Mg3Cu2Zn9 [Immm]
functional: r2SCAN meta-GGA
average atomic basin volume of magnesium from Bader analysis: 6.3 Å^3
average atomic basin volume of copper from Bader analysis: 16.1 Å^3
average atomic basin volume of zinc from Bader analysis: 18.1 Å^3

NbPd6Pt2 [C2/m]
functional: r2SCAN meta-GGA
electric field gradient (EFG) Vzz at niobium nuclei: 3.02 ×10²¹ V/m²
asymmetry parameter of the electric field gradient at Nb: 0.43
absolute value of eQV_zz/h at the niobium nucleus: 23.3 MHz
highest ν_NQR(Nb): 3.83 MHz

Ca3PdAg3 [C2/m]
functional: r2SCAN meta-GGA
product of resistivity and electron mean free path along the least favourable axis: 25.8 ×10⁻¹⁶ Ω m²

Ti6FeIr [I4/mmm]
functional: r2SCAN meta-GGA
orbital-resolved DOS at EF for Ti 3d (eV⁻¹ per Ti atom): 1.14
orbital-resolved DOS at EF for Fe 3d (eV⁻¹ per Fe atom): 0.56
orbital-resolved DOS at EF for Ir 5d (eV⁻¹ per Ir atom): 0.22

HfIrAl [Pnma]
functional: r2SCAN meta-GGA
closest Ir–Al contact distance: 2.53 Å
closest Hf–Ir contact distance: 2.64 Å

SrMgCu2 [R-3m]
functional: r2SCAN meta-GGA
calculated energy band gap: 0.0 eV

MgNi5Al4 [P4/mmm]
functional: r2SCAN meta-GGA
elastic stiffness C11: 196 GPa
elastic stiffness C12: 126 GPa
elastic stiffness C13: 131 GPa
elastic stiffness C33: 179 GPa
elastic stiffness C44: 117 GPa
elastic stiffness C66: 116 GPa

Sm2Mn3Sb4S12 [P-1]
functional: r2SCAN meta-GGA
ΔHf: -1.0 eV atom⁻¹

CaY4Pd15 [P4/mmm]
functional: r2SCAN meta-GGA
closest Y–Pd contact distance: 2.87 Å
Pd–Pd nearest-neighbor distance: 2.88 Å
closest Ca–Pd contact distance: 2.90 Å

SrZn4Si3 [P4/mmm]
functional: r2SCAN meta-GGA
interband contribution to ε2 at 3 eV: 24
interband contribution to ε2 at 5 eV: 6.6

Mo3Rh2N [P4_132]
functional: r2SCAN meta-GGA
orbital-resolved DOS at EF for Mo 4d (eV⁻¹ per Mo atom): 1.09
orbital-resolved DOS at EF for Rh 4d (eV⁻¹ per Rh atom): 1.05
orbital-resolved DOS at EF for N 2p (eV⁻¹ per N atom): 0.15

ScCuIn [Pmma]
functional: r2SCAN meta-GGA
avg. Bader charge (Sc): 1.51 e
avg. Bader charge (Cu): -1.05 e
avg. Bader charge (In): -0.47 e